DFT results

crystal & case & method & remark & result \\
\hline
surface reaction ZnF(ads) + H(ads) → Zn(ads) + HF(ads) on Ru(0001) & - & r2SCAN+rVV10//rev-vdW-DF2 & this method puts whole depositions too far uphill & surface reaction energy ΔE, each adsorbate in its own cell 1.06 eV \\
otherwise H-covered Si(001)-2×1 with rebonded SB steps & reaction SiCl2(g) → SiCl2* (addition to dangling bonds; the Si atom bridges the two sites) at the two atoms of the upper terrace's last dimer (bare Si and bare Si), 4.73 nm² cell & RPBE//r2SCAN+rVV10 & not checked against measurements & energy of the product relative to the separated reactants -2.03 eV \\
hydroxylated (-111) surface of monoclinic ZrO2, with 4.5 bridging OH groups per nm² & reaction [C4H9S]* + Ru(EtCp)2 → EtCp* + [C4H9S]Ru(EtCp)* (Ru(EtCp)2 = bis(ethylcyclopentadienyl)ruthenium) at a full inhibitor layer of butanethiol (bound by BuSH + OH* → C4H9S* + H2O; 3.0 per nm²), less one molecule per cell,, 1.33 nm² cell & ωB97M-V//r2SCAN+rVV10 & not checked against measurements & energy change of reaction from isolated reactants to adsorbed products 0.93 eV \\
the reaction Ti(N(CH3)2)2Cl2* + SiH3* → Ti(N(CH3)2)2Cl* + SiH3Cl* on Si-terminated C54-TiSi2(111) & - & rev-vdW-DF2 & this method puts whole depositions too far uphill; a pose with a barely broken bond is lower & surface reaction energy ΔE, each adsorbate in its own cell 0.85 eV \\
SiN:H (amorphous, H content 20 at.%, model Si44N62H26) & reaction Si-N + HF → Si-F + H-N of one molecule with one Si-N bond, at one 1.8 Å bond picked as typical, with the attacked Si bonded to 4 N, and the leaving N to 3 Si at angles of 113° and 140° to the bond & PBE0-D3(BJ) on r2SCAN+rVV10 geometries & the same calculation in r2SCAN+rVV10 missed its lab check on reaction energies; the glass is a bond-switching model; the attacked bond doesn't fully break & ΔE_rxn (vs. free molecule + empty glass, negative = favourable) 0.54 eV \\
SiCl2N(C(CH3)(NCH(CH3)2))(CH(CH3)2)* → iPr-amd* + SiCl2* on the Ni/Si-terminated NiSi(111) surface & iPr-amd: N,N'-diisopropylacetamidinate & optB88-vdW//rev-vdW-DF2 & not checked against measurements & surface reaction energy ΔE, each adsorbate in its own cell -0.55 eV \\
pristine Mo(110) & reaction C4H10O3P* → C4H9* + HO3P* at a full inhibitor layer of butylphosphonic acid (bound by BuPO3H2 → PC4H10O3* + ½ H2; 5.9 per nm²), 1.54 nm² cell & rev-vdW-DF2//r2SCAN+rVV10 & r2SCAN+rVV10 missed its lab check on layers' densities and losses; a structure isn't fully relaxed; other bonds change too; the products may lie far above their lowest places & ΔEr (products adsorbed on the surface) 4.97 eV \\
a-SiO2 (4.1 OH/nm²) & reaction triazole → C2H2N3* + H* (by N-H scission, opening one of the surface's Si-O bonds; triazole = 1,2,4-triazole), 1.45 nm² cell & rev-vdW-DF2//r2SCAN+rVV10 & not checked against measurements; one patch of a glass that a learned potential made; the slab has a lower form & energy change of reaction from isolated reactants to adsorbed products -0.01 eV \\
amorphous SiCN:H with a hydrogen content of 39 at.% (simulation cell Si36N22C28H54) & reaction Si-C + H2O → Si-OH + H-C of one molecule with one Si-C bond, at one 1.92 Å bond picked for a low transition state, with the attacked Si bonded to 2 N and 2 C, and the leaving C to 1 H and 3 Si at angles of 93°, 102° and 146° to the bond & PBE0-D3(BJ) on r2SCAN+rVV10 geometries & the same calculation in r2SCAN+rVV10 missed its lab check on reaction energies; the glass is a bond-switching model & ΔE_rxn (vs. free molecule + empty glass, negative = favourable) -1.03 eV \\
CoAl(110), Al/Co-terminated: CO* → C* + O* & - & rev-vdW-DF2 & not checked against measurements & surface reaction energy ΔE, each adsorbate in its own cell 0.43 eV \\
surface reaction CHCHC(a) → CHC(a) + CH(a) over Si-terminated PtSi(011) (axes b < a < c) & - & optB88-vdW//rev-vdW-DF2 & not checked against measurements; the surface itself rearranges & surface reaction energy ΔE, each adsorbate in its own cell 0.62 eV \\
bare bixbyite In2O3(111) & ligand transfer O* + SiF4 → O-SiF3* + F*, which hands F to a top In atom (originally bonded to 5 O), 1.78 nm² cell & r2SCAN+rVV10 & not checked against measurements; the ligand ends on another atom & E(product) − E(separated reactants) -1.60 eV \\
decomposition SiCl2N(CH3)2* → SiClN(CH3)2* + Cl* over MnP-structured RhSi (011), Si termination, axes b < a < c & - & optB88-vdW//rev-vdW-DF2 & not checked against measurements & surface reaction energy ΔE, each adsorbate in its own cell -0.40 eV \\
pristine (100) surface of TiN & reaction [C4H9S]* + ZrCl4 → Cl* + [C4H9S]ZrCl3 at a full inhibitor layer of butanethiol (bound by BuSH → C4H9S* + ½ H2; 5.6 per nm²), 1.78 nm² cell & r2SCAN+rVV10 & not checked against measurements; other bonds change too; the reference layer relaxed to a lower form & reaction energy from the separated reactants to the separated products 1.80 eV \\
reaction Mo((CH3)3CN)2(N(CH3)2)2* → Mo((CH3)3CN)2(CH3NCH2)(N(CH3)2)* + H* on Si-terminated Mo3Si(110) & - & optB88-vdW//rev-vdW-DF2 & this method puts whole depositions too far uphill & surface reaction energy ΔE, each adsorbate in its own cell 0.35 eV \\
2×1-reconstructed Ge(001), otherwise H-terminated & reaction SiH3* + H* → SiH2* + H2(g) (elimination from an adsorbed fragment; the group's H leaves with the other site's H) at the two atoms of one dimer (Ge-SiH3 and Ge-H), 2.56 nm² cell & RPBE//r2SCAN+rVV10 & not checked against measurements; a structure isn't fully relaxed; the path's product lies well above the lowest & reaction energy to the separated products 2.06 eV; energy required to desorb the gaseous product -0.01 eV \\
pristine Cu(111) & reaction [C4H9S]* + Hf(NEtMe)4 → NEtMe* + [C4H9S]Hf(NEtMe)3* (Hf(NEtMe)4 = tetrakis(ethylmethylamido)hafnium) at a full inhibitor layer of butanethiol (bound by BuSH → C4H9S* + ½ H2; 6.1 per nm²), less one molecule per cell,, 1.48 nm² cell & rev-vdW-DF2//r2SCAN+rVV10 & not checked against measurements; a product has no bond to the surface, and might desorb; a surface atom is drawn up, over an unknown barrier; the separated products may be too high & reaction energy from the separated reactants to the separated products 3.39 eV \\
reaction H2* → 2 H* on Si-terminated TiSi(210) (axes b < c < a) & - & r2SCAN+rVV10//rev-vdW-DF2 & not checked against measurements & surface reaction energy ΔE, each adsorbate in its own cell -0.14 eV \\
elementary step CHCO* + * → CH* + CO* on Ir(211) & - & rev-vdW-DF2 & not checked against measurements & surface reaction energy ΔE, each adsorbate in its own cell -1.12 eV \\
stepped (0001) surface of 4H-SiC (bilayer step height), all other surface sites capped by H & reaction SiHCl(g) → SiHCl* (addition to dangling bonds; the Si atom bridges the two sites) at an atom of a step's edge and a top atom bonded to it (bare C and bare Si), 2.62 nm² cell & rev-vdW-DF2//r2SCAN+rVV10 & not checked against measurements & energy of the product relative to the separated reactants -2.80 eV \\
elementary step IrH(PF3)2* → Ir(PF3)2* + H* at the Al/Ir-terminated (110) surface of IrAl & - & rev-vdW-DF2 & this method puts whole depositions too far uphill & surface reaction energy ΔE, each adsorbate in its own cell -0.32 eV \\
elementary step PF3* → PF2* + F* at the Al/Ni-terminated (110) surface of NiAl & - & r2SCAN+rVV10//rev-vdW-DF2 & not checked against measurements & surface reaction energy ΔE, each adsorbate in its own cell -0.08 eV \\
amorphous Si3N4 with surface densities of 4.3 NH2 and 4.3 NH per nm² & reaction [C5H7O2]* + Hf(MeCp)2Me(OMe) → Me* + [C5H7O2]Hf(MeCp)2(OMe) (Hf(MeCp)2Me(OMe) = methoxo(methyl)bis(methylcyclopentadienyl)hafnium) at a full inhibitor layer of acetylacetone (enol) (bound by Hacac + NH2* → C5H7O2* + NH3; 3.4 per nm²), less one molecule per cell,, 1.16 nm² cell & rev-vdW-DF2//r2SCAN+rVV10 & not checked against measurements; its edge-sharing tetrahedra may be unusually reactive; one patch of a glass that a learned potential made; the slab has a lower form & energy change of reaction from isolated reactants to adsorbed products -1.57 eV; reaction energy from the separated reactants to the separated products -0.65 eV \\
Rh–ligand bond breaking in Rh(CH3CH(CH2)CH3)(CO)2* to produce Rh(CO)2* + CH3CH(CH2)CH3* on the Al/Rh-terminated RhAl(110) slab & - & r2SCAN+rVV10//rev-vdW-DF2 & this method puts whole depositions too far uphill & surface reaction energy ΔE, each adsorbate in its own cell -0.27 eV \\